Simulation summary

compound  space group  case  method  remark  result
NbAu6Ga  P4/mmm  -  BEEF-vdW  -  density of states within about 0.2 eV of the Fermi energy 0.784 states/eV per atom
ScIn2Al  I-4m2  -  LAK  -  density of states within about 0.2 eV of the Fermi energy 0.517 states/eV per atom; average vF 7.185 10⁵ m/s
Ca2Pd3Si  R-3m  under biaxial strain of -1% in the (11-20) plane  HSE  -  density of states within about 0.2 eV of the Fermi energy 0.190 states/eV per atom; energy difference ΔE with respect to the unstrained lattice 2.267 meV/atom; mean in-plane stress σ∥ (positive = tensile) -1.963 GPa
GaB3N3As  P3m1  -  r²SCAN  -  density of states within about 0.2 eV of the Fermi energy 0.059 states/eV per atom
La2LiCuSi2  P-6m2  -  vdW-DF3-opt2  -  density of states within about 0.2 eV of the Fermi energy 0.209 states/eV per atom
V4NiPd  Cmmm  +3% equibiaxial strain in (001), other strain components zero  WC  -  density of states within about 0.2 eV of the Fermi energy 1.153 states/eV per atom
TaCrSiC3  P3m1  -  HSE  -  density of states within about 0.2 eV of the Fermi energy 0.236 states/eV per atom; degree of spin polarisation around EF -41.02 %; largest single-site spin moment (m_max) 2.346 μB
MgRh2Si  Fm-3m  -  r²SCAN  -  density of states within about 0.2 eV of the Fermi energy 0.303 states/eV per atom; average vF 4.850 10⁵ m/s; Drude plasma energy ħω_p averaged over directions 4.662 eV; ρ0λ averaged over transport directions 17.78 10⁻¹⁶ Ω m²
ZrCu2Ga  Fm-3m  -0.75% strain applied along the [111] axis  HISS+SOC  -  density of states within about 0.2 eV of the Fermi energy 0.222 states/eV per atom; average vF 9.874 10⁵ m/s; energy difference ΔE with respect to the unstrained lattice 0.461 meV/atom; applied uniaxial stress (σ > 0 for tension) -1.380 GPa
NiCuTe  F-43m  at a pressure of 5 GPa  r²SCAN  -  density of states within about 0.2 eV of the Fermi energy 0.476 states/eV per atom; average vF 6.489 10⁵ m/s
CsCl-type iron monosilicide  -  at a pressure of 3 GPa  HSE  doubtful: the average over energy may be far from the value at the Fermi level itself, and can even change the other way  density of states within about 0.2 eV of the Fermi energy 0.041 states/eV per atom
V4CN3  Pmm2  -  mBEEF  -  density of states within about 0.2 eV of the Fermi energy 0.576 states/eV per atom